Computed values

formula & symmetry & functional & DOS within ~0.2 eV of E$_F$ [states/eV per atom] & G$_{Hill}$ [GPa] & modulus of elasticity (Hill average) [GPa] & isotropic Poisson ratio (VRH) & longitudinal sound velocity v$_l$ (polycrystalline) [km s⁻¹] & polycrystalline transverse sound velocity [km s⁻¹] \\
\hline
monoclinic GaAl$_2$NSb$_2$ & Cm, monoclinic & DFT-PBEsol & 0.127 & 35.91 & 92.67 & 0.290 & 4.915 & 2.671 \\